Calculated properties

A (0001) film of Li5In4 (~9 Å slab cut parallel to the {111} planes of the cubic parent structure) was studied in LDA, where its electronic DOS in a window of about ±0.2 eV centered on the Fermi energy equals 0.280 states/eV per atom.
HfPtGe2 (space group Pmn2_1) was studied in r2SCAN, where its electronic DOS in a window of about ±0.2 eV centered on the Fermi energy equals 0.357 states/eV per atom.
Within PBE, the (100) surface of LaNiBN (space group P4/nmm) (7.4 Å thin film) is found to have an electronic DOS in a window of about ±0.2 eV centered on the Fermi energy of 0.450 states/eV per atom.
Within PBE, a (001) film of CaSi (about 8 Å thick) is found to have an electronic DOS in a window of about ±0.2 eV centered on the Fermi energy of 0.471 states/eV per atom.
Experiment gives Pr (α-dcph, P63/mmc) an ordered moment of 0.36 μB (for Pr). Within LDA, Pr (praseodymium) (space group P6_3/mmc) is found to have an electronic DOS in a window of about ±0.2 eV centered on the Fermi energy of 6.184 states/eV per atom, a mean magnitude of the group velocity on the Fermi surface of 1.091 10⁵ m/s, a DOS spin polarization near E_F of 67.06 % and a highest spin magnetic moment among all atomic sites of 1.695 μ_B.
The (110) surface of In2AgSn (space group P4/mmm) (9.4 Å thin film) was studied in PBE, where its electronic DOS in a window of about ±0.2 eV centered on the Fermi energy equals 0.565 states/eV per atom.
Within PBE, the (100) surface of Pt2GeSi (space group Pmn2_1) (7.3 Å thin film) is found to have an electronic DOS in a window of about ±0.2 eV centered on the Fermi energy of 0.411 states/eV per atom.
Within PBE, the (010) surface of WHfO4 (space group Pmmm) (10.3 Å thin film) is found to have an electronic DOS in a window of about ±0.2 eV centered on the Fermi energy of 0.346 states/eV per atom.